Simulation summary

Substitutional tin on the gallium site (4-fold site) in Ga3AgCa2Ge4 (No. 21) (1 in 9) was studied in HSE, where its substitution energy equals 0.49 eV.

The (010) surface of In2Al3As5 (Cm) (8.3 Å film) was studied in r²SCAN, where its surface energy equals 0.70 J/m2.

Within HSE, substitutional potassium on the strontium site in CoRuSrAs2 (No. 119) (1 in 5) is found to have a density of states within about 0.4 eV of the Fermi level of 0.244 states/eV per atom.

LaSrO (No. 2) was studied in GGA-PBEsol, where its density of states within about 0.4 eV of the Fermi level equals 0.996 states/eV per atom.

the Sc5AsTe5(100) surface (No. 12) (12.0 Å film) was studied in LDA (remark: doubtful: it includes the strain energy of another functional's geometry), where its surface energy equals 1.14 J/m2.

A neutral copper vacancy (6-fold site) in Al2Cu9Sc (No. 12) (36-atom cell) was studied in BEEF-vdW, where its density of states within about 0.4 eV of the Fermi level equals 0.441 states/eV per atom.

the Ga2CuAuO4(11-20) surface (No. 187) (6.0 Å film) was studied in HISS+SOC, where its calculated band gap equals 1.97 eV.

A (001) film of La8PdSn2 (about 13 Å thick (on the ordered crystal's own axes), with Ce for the outermost La) was studied in GGA-PBEsol, where its mean distance to the nearest neighbour equals 3.089 Å, its height between the outermost atoms equals 11.50 Å and its distance from a replaced site to the nearest atom of the rest of the film equals 2.735 Å.

Within r²SCAN, the (100) surface of HfIr2In (I4/mmm) (8.6 Å film) is found to have a work function of 4.31 eV.

the Al2FeRu(110) surface (No. 225) (8.3 Å film) was studied in PBEsol+DMFT, where its largest lasting moment of a d shell in the paramagnet equals 2.157 μB and its largest instantaneous moment of a d shell equals 2.457 μB.

Within GGA-PBEsol, a neutral arsenic-on-indium antisite (site 5 of 5) in GaIn5P4As2 (No. 156) (36-atom cell, from the pure elements) is found to have a formation energy of 1.70 eV.

Substitutional manganese on the tantalum site (6-fold site) in Ta4Zr2C5Si (No. 6) (1 in 8) was studied in PBEsol+DMFT, where its largest lasting moment of a d shell in the paramagnet equals 3.174 μB and its largest instantaneous moment of a d shell equals 3.464 μB.

TiV5 (C2/m) was studied in PET-OMat-S (machine-learned potential), where its volume equals 14.0 Å³/atom.

the Ni3Pd4Co(11-20) surface (No. 156) (6.6 Å film) was studied in GGA-PBEsol, where its mean distance to the nearest neighbour equals 2.446 Å, its distance between the film's outermost nuclei equals 5.415 Å and its shortest distance between two atoms equals 2.275 Å.

Within MACE-MPA-0 (machine-learned potential), FeLa (No. 166) is found to have an elastic constant C11 of 49.45 GPa, an elastic constant C12 of 31.74 GPa, an elastic constant C13 of 14.80 GPa, an elastic constant C33 of 45.24 GPa and an elastic constant C44 of 1.97 GPa.

Substitutional sulfur on the chlorine site in RhLiCs2Cl6 (No. 164) (1 in 18) was studied in GGA-PBEsol, where its net spin moment of the cell equals 1 μB and its largest spin moment on one atom equals 0.406 μB.

Within HSE, substitutional nickel on the silver site in silver gallium telluride (AgGaTe2) (No. 122) (1 in 8) is found to have a calculated widest gap near the Fermi level of 1.211 eV, a calculated gap between filled and empty levels of 1.211 eV, a net spin moment of the cell of 1 μB and a largest spin moment on one atom of 0.934 μB. When undoped AgGaTe2 (chalcopyrite, I-42d) is measured, the band gap is 1.32 eV (298 K, direct).

Mo2W9Si16 (No. 5) (middle pair) was studied in HSE, where its calculated gap between filled and empty levels equals 0.000 eV.

Within RPA@r²SCAN, Ga2CrMn3 (No. 38) is found to have a formation energy of -0.13 eV/atom.

A neutral platinum vacancy (site 1 of 3) in Pt3V2Se5Te5 (No. 1) (30-atom cell) was studied in PBEsol+DMFT, where its largest lasting moment of a d shell in the paramagnet equals 1.373 μB and its largest instantaneous moment of a d shell equals 2.137 μB.

A neutral arsenic-on-gallium antisite (site 2 of 5) in Ga5InAs4Sb2 (No. 156) (36-atom cell, from the pure elements) was studied in SCAN (remark: doubtful: it includes the strain energy of another functional's geometry), where its formation energy equals 1.65 eV.

Within HSE06+D3(BJ), a neutral In vacancy in InTeI (C2/m) (36-atom cell) is found to have a calculated widest gap near the Fermi level of 1.151 eV, a calculated gap between filled and empty levels of 1.151 eV, a net spin moment of the cell of 1 μB and a largest spin moment on one atom of 0.403 μB.

Within HSE, the ordered In0.2Al0.8As0.6Sb0.4(010) surface (No. 44) (6.3 Å film) is found to have a calculated band gap of 0.53 eV.

Within HSEsol, HgTeSe2 (No. 12) is found to have an electron effective mass of 0.24 m_e.

Within PBEsol+DMFT, the (10-10) surface of Mg3Rh2NiIn3 (P-62m) (6.5 Å film) is found to have a calculated band gap of 0.00 eV.

Within r²SCAN+D3(BJ), corundum-type titanium sesquioxide is found to have a density of states within about 0.4 eV of the Fermi level of 0.529 states/eV per atom.

Within N12, a neutral zirconium vacancy (site 1 of 2) in Zr3Hf4N7 (No. 12) (42-atom cell, from the pure elements) (remark: doubtful: it includes the strain energy of another functional's geometry) is found to have a formation energy of 3.06 eV.

Within HISS, ZrCuSn (P63mc) is found to have a density of states within about 0.2 eV of the Fermi level of 0.310 states/eV per atom.

Al8Pt4WRu (No. 12) was studied in OFR2, where its volume equals 15.3 Å³/atom.

Within HISS, the HgMnRb2Cl6(100) surface (No. 225) (14.4 Å film) (remark: not the ground state) is found to have a calculated band gap of 2.30 eV.

Within r²SCAN+rVV10, a neutral Fe vacancy in FeCo3Si4 (R3) (32-atom cell) is found to have a density of states within about 0.4 eV of the Fermi level of 0.341 states/eV per atom, a spin polarisation near the Fermi level of -9.77 % and a largest spin moment on one atom of 0.789 μB.

Within LDA, a neutral nickel-on-platinum antisite in Ni2PdPtSi2 (No. 99) (24-atom cell, from the pure elements) (remark: doubtful: it includes the strain energy of another functional's geometry) is found to have a formation energy of 0.85 eV.